Computed values

| compound | symmetry | case | theory | remark | result |
|---|---|---|---|---|---|
| Mn2Ru5RhGa4 | Cm | +3% biaxial strain in the (010) plane | HSE06 | not the ground state | density of states within about 0.4 eV of the Fermi level 0.361 states/eV per atom; spin polarisation near the Fermi level 30.90 %; largest spin moment on one atom 3.914 μB |
| MgGeSbAs | P1 | - | r2SCAN | - | density of states within about 0.4 eV of the Fermi level 0.161 states/eV per atom; energy relative to the I212121 order 56.44 meV/atom |
| Ag6BiAsO8 | R3 | - | LDA | - | density of states within about 0.4 eV of the Fermi level 0.437 states/eV per atom |
| Ta$_{2}$NbWCo$_{8}$ | P$\bar{4}$m2 | - | PBEsol+SOC | - | density of states within about 0.4 eV of the Fermi level 1.530 states/eV per atom |
| TiNiPt$_{2}$AlGa | Amm2 | - | PBEsol | - | density of states within about 0.4 eV of the Fermi level 0.691 states/eV per atom; energy relative to the Pmm2 order with 0% unlike pairs 2.547 meV/atom |
| Al$_{2}$P$_{4}$N$_{3}$As$_{3}$ | Amm2 | in the Al$_{2}$B$_{4}$N$_{3}$As$_{3}$ lattice | BEEF-vdW | - | density of states within about 0.4 eV of the Fermi level 0.326 states/eV per atom |
| AuSbAs | P213 | at 1 GPa | PBEsol+SOC | - | density of states within about 0.4 eV of the Fermi level 0.395 states/eV per atom |
| Zr$_{3}$Hf$_{2}$TiGe$_{2}$P | Amm2 | Amm2-type order, 67% pairs of dissimilar atoms | optPBE-vdW | - | density of states within about 0.4 eV of the Fermi level 0.470 states/eV per atom |
| HfZr$_{3}$Co$_{4}$Pt$_{4}$In$_{4}$ | P$\bar{4}$3m | parallel spin alignment | WC | - | density of states within about 0.4 eV of the Fermi level 0.682 states/eV per atom; spin polarisation near the Fermi level -19.28 %; largest spin moment on one atom 1.179 μB |
| Ba$_{3}$Co$_{2}$O$_{6}$ | I4/mmm | - | r2SCAN | doubtful: two programs disagree under PBEsol | density of states within about 0.4 eV of the Fermi level 0.557 states/eV per atom |
| Hf$_{2}$Zn$_{3}$Si | Fmmm | - | PBEsol | - | density of states within about 0.4 eV of the Fermi level 0.322 states/eV per atom |
| Pd$_{4}$Ni | R$\bar{3}$m | ferromagnetic (11$\bar{2}$0) sheets with alternating magnetization | BEEF-vdW | - | density of states within about 0.4 eV of the Fermi level 1.742 states/eV per atom; largest spin moment on one atom 0.837 μB; energy relative to the ferromagnetic start 81.15 meV per Ni atom |
| HfNbSi$_{4}$C$_{6}$ | Cm | - | MS2 | - | density of states within about 0.4 eV of the Fermi level 0.298 states/eV per atom |
| Ta$_{2}$Co$_{8}$NiGa | P3m1 | - | PBEsol | - | density of states within about 0.4 eV of the Fermi level 1.342 states/eV per atom; spin polarisation near the Fermi level -14.70 %; largest spin moment on one atom 1.265 μB |
| Mg$_{5}$MnPt$_{6}$ | Immm | - | HSE12 | not the ground state | density of states within about 0.4 eV of the Fermi level 0.173 states/eV per atom; spin polarisation near the Fermi level -9.29 %; largest spin moment on one atom 4.493 μB |
| C4H2N2Te4 | P21/c | at 4.5 GPa | r2SCAN+rVV10 | - | density of states within about 0.4 eV of the Fermi level 0.205 states/eV per atom |